Computed values

Q: What does r²SCAN+U give for BaCoRhO6 in P1?
A: The r.m.s. amplitude of vibration of barium parallel to the a axis at 298 K is 0.110 angstrom, the r.m.s. amplitude of vibration of barium parallel to the b axis at 298 K is 0.107 angstrom, the root mean square atomic displacement (Ba, ∥ c, 298 K) is 0.076 angstrom, the r.m.s. amplitude of vibration of cobalt parallel to the a axis at 298 K is 0.069 angstrom, the r.m.s. amplitude of vibration of cobalt parallel to the b axis at 298 K is 0.068 angstrom and the root mean square atomic displacement (Co, ∥ c, 298 K) is 0.085 angstrom.

Task: estimate the r²SCAN+rVV10 result for Ni2WSe4 in I-42m.
Answer: root mean square atomic displacement (Ni, ∥ c, 298 K) 0.161 angstrom, root-mean-square displacement of nickel perpendicular to the c axis at 298 K 0.113 angstrom, root mean square atomic displacement (W, ∥ c, 298 K) 0.117 angstrom, root-mean-square displacement of tungsten perpendicular to the c axis at 298 K 0.085 angstrom, root mean square atomic displacement (Se, ∥ c, 298 K) 0.134 angstrom and root-mean-square displacement of selenium perpendicular to the c axis at 298 K 0.119 angstrom

Q: What does r²SCAN give for Ga3VO7 in R3m, no. 160?
A: The root mean square atomic displacement (Ga, ∥ c, 298 K) is 0.067 angstrom, the root-mean-square displacement of gallium perpendicular to the c axis at 298 K is 0.069 angstrom, the root mean square atomic displacement (V, ∥ c, 298 K) is 0.055 angstrom, the root-mean-square displacement of vanadium perpendicular to the c axis at 298 K is 0.078 angstrom, the root mean square atomic displacement (O, ∥ c, 298 K) is 0.100 angstrom and the root-mean-square displacement of oxygen perpendicular to the c axis at 298 K is 0.106 angstrom.

Q: What does r²SCAN give for BaPdPtO6 in P312, no. 149?
A: The root mean square atomic displacement (O, ∥ c, 298 K) is 0.113 angstrom and the root-mean-square displacement of oxygen perpendicular to the c axis at 298 K is 0.101 angstrom.

Task: estimate the r²SCAN result for AuSbO4 in Cc, no. 9.
Answer: r.m.s. amplitude of vibration of gold parallel to the a axis at 298 K 0.053 angstrom, r.m.s. amplitude of vibration of gold parallel to the b axis at 298 K 0.063 angstrom, root mean square atomic displacement (Au, ∥ c, 298 K) 0.053 angstrom, r.m.s. amplitude of vibration of antimony parallel to the a axis at 298 K 0.054 angstrom, r.m.s. amplitude of vibration of antimony parallel to the b axis at 298 K 0.058 angstrom and root mean square atomic displacement (Sb, ∥ c, 298 K) 0.053 angstrom

Q: What does r²SCAN+rVV10 give for AgSn2As3 in Cc, no. 9?
A: The r.m.s. amplitude of vibration of silver parallel to the a axis at 298 K is 0.150 angstrom, the r.m.s. amplitude of vibration of silver parallel to the b axis at 298 K is 0.154 angstrom, the root mean square atomic displacement (Ag, ∥ c, 298 K) is 0.153 angstrom, the r.m.s. amplitude of vibration of tin parallel to the a axis at 298 K is 0.113 angstrom, the r.m.s. amplitude of vibration of tin parallel to the b axis at 298 K is 0.112 angstrom and the root mean square atomic displacement (Sn, ∥ c, 298 K) is 0.111 angstrom.

Q: What does r²SCAN+U give for Mn6OF11 in C2, no. 5?
A: The r.m.s. amplitude of vibration of manganese parallel to the a axis at 298 K is 0.089 angstrom, the r.m.s. amplitude of vibration of manganese parallel to the b axis at 298 K is 0.095 angstrom, the root mean square atomic displacement (Mn, ∥ c, 298 K) is 0.095 angstrom, the r.m.s. amplitude of vibration of oxygen parallel to the a axis at 298 K is 0.126 angstrom, the r.m.s. amplitude of vibration of oxygen parallel to the b axis at 298 K is 0.085 angstrom and the root mean square atomic displacement (O, ∥ c, 298 K) is 0.125 angstrom.

Task: estimate the r²SCAN result for ferroelectric RDP (RbH2PO4).
Answer: r.m.s. amplitude of vibration of rubidium parallel to the a axis at 298 K 0.155 angstrom, r.m.s. amplitude of vibration of rubidium parallel to the b axis at 298 K 0.155 angstrom, root mean square atomic displacement (Rb, ∥ c, 298 K) 0.128 angstrom, r.m.s. amplitude of vibration of hydrogen parallel to the a axis at 298 K 0.165 angstrom, r.m.s. amplitude of vibration of hydrogen parallel to the b axis at 298 K 0.166 angstrom and root mean square atomic displacement (H, ∥ c, 298 K) 0.172 angstrom

Q: What does r²SCAN+rVV10 give for Ag2In2Te3S in C2, no. 5?
A: The r.m.s. amplitude of vibration of tellurium parallel to the a axis at 298 K is 0.144 angstrom, the r.m.s. amplitude of vibration of tellurium parallel to the b axis at 298 K is 0.137 angstrom, the root mean square atomic displacement (Te, ∥ c, 298 K) is 0.132 angstrom, the r.m.s. amplitude of vibration of sulfur parallel to the a axis at 298 K is 0.124 angstrom, the r.m.s. amplitude of vibration of sulfur parallel to the b axis at 298 K is 0.135 angstrom and the root mean square atomic displacement (S, ∥ c, 298 K) is 0.136 angstrom.

Q: What does r²SCAN give for Cu2HgSiSe2S2 in C2, no. 5?
A: The r.m.s. amplitude of vibration of copper parallel to the a axis at 298 K is 0.133 angstrom, the r.m.s. amplitude of vibration of copper parallel to the b axis at 298 K is 0.131 angstrom, the root mean square atomic displacement (Cu, ∥ c, 298 K) is 0.132 angstrom, the r.m.s. amplitude of vibration of mercury parallel to the a axis at 298 K is 0.147 angstrom, the r.m.s. amplitude of vibration of mercury parallel to the b axis at 298 K is 0.139 angstrom and the root mean square atomic displacement (Hg, ∥ c, 298 K) is 0.140 angstrom.

Q: What does r²SCAN+rVV10 give for CdZnTe2 in R3m?
A: The root mean square atomic displacement (Cd, ∥ c, 298 K) is 0.150 angstrom, the root-mean-square displacement of cadmium perpendicular to the c axis at 298 K is 0.157 angstrom, the root mean square atomic displacement (Zn, ∥ c, 298 K) is 0.141 angstrom, the root-mean-square displacement of zinc perpendicular to the c axis at 298 K is 0.136 angstrom, the root mean square atomic displacement (Te, ∥ c, 298 K) is 0.126 angstrom and the root-mean-square displacement of tellurium perpendicular to the c axis at 298 K is 0.128 angstrom.

Task: estimate the r²SCAN result for CdSeO4 in Pmn2_1, no. 31.
Answer: r.m.s. amplitude of vibration of oxygen parallel to the a axis at 298 K 0.128 angstrom, r.m.s. amplitude of vibration of oxygen parallel to the b axis at 298 K 0.122 angstrom and root mean square atomic displacement (O, ∥ c, 298 K) 0.118 angstrom

Task: estimate the r²SCAN result for Cr2ZrO8 in Pmn2_1, no. 31.
Answer: r.m.s. amplitude of vibration of oxygen parallel to the a axis at 298 K 0.159 angstrom, r.m.s. amplitude of vibration of oxygen parallel to the b axis at 298 K 0.185 angstrom and root mean square atomic displacement (O, ∥ c, 298 K) 0.189 angstrom

Task: estimate the r²SCAN+U result for Zn2VO4 in C2/m, no. 12.
Answer: r.m.s. amplitude of vibration of zinc parallel to the a axis at 298 K 0.106 angstrom, r.m.s. amplitude of vibration of zinc parallel to the b axis at 298 K 0.085 angstrom, root mean square atomic displacement (Zn, ∥ c, 298 K) 0.075 angstrom, r.m.s. amplitude of vibration of vanadium parallel to the a axis at 298 K 0.074 angstrom, r.m.s. amplitude of vibration of vanadium parallel to the b axis at 298 K 0.077 angstrom and root mean square atomic displacement (V, ∥ c, 298 K) 0.074 angstrom

Task: estimate the r²SCAN result for La2MnAgAs2O2 in P-4m2, no. 115.
Answer: root mean square atomic displacement (La, ∥ c, 298 K) 0.088 angstrom, root-mean-square displacement of lanthanum perpendicular to the c axis at 298 K 0.076 angstrom, root mean square atomic displacement (Mn, ∥ c, 298 K) 0.106 angstrom, root-mean-square displacement of manganese perpendicular to the c axis at 298 K 0.088 angstrom, root mean square atomic displacement (Ag, ∥ c, 298 K) 0.157 angstrom and root-mean-square displacement of silver perpendicular to the c axis at 298 K 0.102 angstrom

Task: estimate the r²SCAN result for Bi2O2S in Pnnm.
Answer: r.m.s. amplitude of vibration of sulfur parallel to the a axis at 298 K 0.141 angstrom, r.m.s. amplitude of vibration of sulfur parallel to the b axis at 298 K 0.158 angstrom and root mean square atomic displacement (S, ∥ c, 298 K) 0.117 angstrom

Task: estimate the r²SCAN+rVV10 result for ZnAl4S7 in Pmn2_1, no. 31.
Answer: r.m.s. amplitude of vibration of sulfur parallel to the a axis at 298 K 0.109 angstrom, r.m.s. amplitude of vibration of sulfur parallel to the b axis at 298 K 0.122 angstrom and root mean square atomic displacement (S, ∥ c, 298 K) 0.109 angstrom

Q: What does r²SCAN give for BaTiIrO6 in P312?
A: The root mean square atomic displacement (O, ∥ c, 298 K) is 0.104 angstrom and the root-mean-square displacement of oxygen perpendicular to the c axis at 298 K is 0.099 angstrom.

Q: What does r²SCAN+rVV10 give for Ge4Te3Se in R3m, no. 160?
A: The root mean square atomic displacement (Ge, ∥ c, 298 K) is 0.115 angstrom, the root-mean-square displacement of germanium perpendicular to the c axis at 298 K is 0.119 angstrom, the root mean square atomic displacement (Te, ∥ c, 298 K) is 0.105 angstrom, the root-mean-square displacement of tellurium perpendicular to the c axis at 298 K is 0.100 angstrom, the root mean square atomic displacement (Se, ∥ c, 298 K) is 0.125 angstrom and the root-mean-square displacement of selenium perpendicular to the c axis at 298 K is 0.118 angstrom.

Task: estimate the r²SCAN+rVV10 result for Ag2Ga2TeSe3 in C2, no. 5.
Answer: r.m.s. amplitude of vibration of tellurium parallel to the a axis at 298 K 0.156 angstrom, r.m.s. amplitude of vibration of tellurium parallel to the b axis at 298 K 0.119 angstrom, root mean square atomic displacement (Te, ∥ c, 298 K) 0.127 angstrom, r.m.s. amplitude of vibration of selenium parallel to the a axis at 298 K 0.126 angstrom, r.m.s. amplitude of vibration of selenium parallel to the b axis at 298 K 0.123 angstrom and root mean square atomic displacement (Se, ∥ c, 298 K) 0.122 angstrom

Task: estimate the r²SCAN result for SrAg2GeSe2S2 in C2.
Answer: r.m.s. amplitude of vibration of germanium parallel to the a axis at 298 K 0.104 angstrom, r.m.s. amplitude of vibration of germanium parallel to the b axis at 298 K 0.106 angstrom, root mean square atomic displacement (Ge, ∥ c, 298 K) 0.097 angstrom, r.m.s. amplitude of vibration of selenium parallel to the a axis at 298 K 0.120 angstrom, r.m.s. amplitude of vibration of selenium parallel to the b axis at 298 K 0.126 angstrom and root mean square atomic displacement (Se, ∥ c, 298 K) 0.111 angstrom

Task: estimate the r²SCAN+rVV10 result for BaN in C2/m, no. 12.
Answer: r.m.s. amplitude of vibration of barium parallel to the a axis at 298 K 0.101 angstrom, r.m.s. amplitude of vibration of barium parallel to the b axis at 298 K 0.108 angstrom, root mean square atomic displacement (Ba, ∥ c, 298 K) 0.109 angstrom, r.m.s. amplitude of vibration of nitrogen parallel to the a axis at 298 K 0.119 angstrom, r.m.s. amplitude of vibration of nitrogen parallel to the b axis at 298 K 0.123 angstrom and root mean square atomic displacement (N, ∥ c, 298 K) 0.131 angstrom

Q: What does r²SCAN give for wurtzite-derived ZnTiN2?
A: The r.m.s. amplitude of vibration of zinc parallel to the a axis at 298 K is 0.080 angstrom, the r.m.s. amplitude of vibration of zinc parallel to the b axis at 298 K is 0.078 angstrom, the root mean square atomic displacement (Zn, ∥ c, 298 K) is 0.082 angstrom, the r.m.s. amplitude of vibration of titanium parallel to the a axis at 298 K is 0.061 angstrom, the r.m.s. amplitude of vibration of titanium parallel to the b axis at 298 K is 0.063 angstrom and the root mean square atomic displacement (Ti, ∥ c, 298 K) is 0.070 angstrom.

Q: What does r²SCAN+U give for Mg2ScWO6 in P1, no. 1?
A: The r.m.s. amplitude of vibration of magnesium parallel to the a axis at 298 K is 0.071 angstrom, the r.m.s. amplitude of vibration of magnesium parallel to the b axis at 298 K is 0.071 angstrom, the root mean square atomic displacement (Mg, ∥ c, 298 K) is 0.075 angstrom, the r.m.s. amplitude of vibration of scandium parallel to the a axis at 298 K is 0.062 angstrom, the r.m.s. amplitude of vibration of scandium parallel to the b axis at 298 K is 0.063 angstrom and the root mean square atomic displacement (Sc, ∥ c, 298 K) is 0.064 angstrom.